DFT results

pristine monoclinic ZrO₂(1̄11), Si atom (bonded to H and 3 N, and to O of the surface) of intact adsorbed SiH(NMe2)3, surface concentration Γ = 0.75 nm⁻²; r2SCAN+rVV10; r(Si-H): 1.50 Å; shortest Si–N bond length: 1.73 Å; longest Si-N bond distance: 2.00 Å; Si–O bond length to the surface: 1.70 Å; height h above the top non-H atom of the adsorbate-free slab: 1.5 Å